Calculated properties

| Formula | Space group | System | Functional | Remark | Surface formation energy [J m⁻²] |
|---|---|---|---|---|---|
| Cs2MnVSe4 | P4222 | (001) surface | r2SCAN+rVV10 | may be polar | 0.6 |
| BiInO2 (10-10) | P63/mmc | - | r2SCAN+rVV10 | - | 0.9 |
| AuZn (210) | P213 | - | r2SCAN meta-GGA | - | 1.1 |
| MnNi2Al3 (11-21) | P-3m1 | - | r2SCAN meta-GGA | - | 1.8 |
| hexagonal FeInO3 (11-20) | - | - | r2SCAN+U | - | 1.4 |
| tulameenite (FePt2Cu) | - | (100) slab | r2SCAN meta-GGA | - | 2.1 |
| HfFe4P2 (221) | P42/mnm | - | r2SCAN meta-GGA | - | 1.8 |
| LuCr2Ga4 (301) | I4/mmm | - | DFT (PBEsol) | - | 1.6 |
| MgHfTa2N4 | Pmma | (001) surface | r2SCAN meta-GGA | - | 2.5 |
| Ta5Re2Os8Al5 (102) | I4/mmm | - | r2SCAN meta-GGA | - | 3.4 |
| Mn4Rh3Pt (213) | I4/mmm | - | r2SCAN meta-GGA | - | 2.2 |
| K3TlSc2S6 (10-1) | C2/m | - | r2SCAN meta-GGA | - | 0.3 |
| triclinic Mn4Al11 (1-20) | - | - | r2SCAN meta-GGA | - | 1.5 |
| CsAuI4O12 (100) | P-1 | - | r2SCAN meta-GGA | - | 0.2 |
| Y2CrNiSi4 (001) | Pmmn | - | r2SCAN meta-GGA | - | 1.5 |
| AsTe3 (110) | Ia-3d | - | r2SCAN+rVV10 | - | 0.3 |